When the F interstitial in wurtzite GaN (P6₃mc, #186) (charge 0, spin 1/2, about Cs symmetry, nucleus: Ga with 4 N at 1.93 to 1.95 Å, 4.1 Å from the atom with the most spin, mean of 2 alike) is calculated with r2SCAN on HSE06 geometries (remark: this charge is never the stable one; the sign means little, as η is near 1), the ⁶⁹Ga nuclear quadrupole coupling eQV_zz/h is -1.38 MHz. When Mn on Ga's site in beta-Ga2O3 (C2/m) (charge 0, spin 2, on the Ga site with 6 O at a mean 2.00 Å, about C1 symmetry, nucleus: Ga with 4 O at 1.83 to 1.87 Å, 3.28 Å from the atom with the most spin, mean of 2 alike) is calculated with DD-PBE0 on HSE06 geometries, the ⁶⁹Ga nuclear quadrupole coupling eQV_zz/h is 14.8 MHz and the local spin population from Voronoi analysis is 0.003 electrons.